Task: estimate the PBEsol on HSE06 geometries result for the Ca–Ti complex (Ca$_\text{Hf}$–Ti$_\text{Hf}$) in monoclinic HfO$_2$ (P2$_1$/c) (charge -1, spin 1/2, about C1 symmetry, nucleus: Ti with 6 O at 1.84 to 2.16 Å, part of the defect, 2.78 Å from the atom with the most spin) (remark: not checked against measurements; this charge is never the stable one).
Answer: e²qQ/h of ⁴⁷Ti -20.2 MHz

Task: estimate the PBEsol on HSE06 geometries result for the Al–Ti complex (Al$_\text{Mg}$–Ti$_\text{Mg}$) in MgO (charge +1, spin 1, about C2v symmetry, nucleus: Ti with 6 O at 2.14 to 2.17 Å, part of the defect and with the most spin) (remark: not checked against measurements).
Answer: e²qQ/h of ⁴⁷Ti -33.3 MHz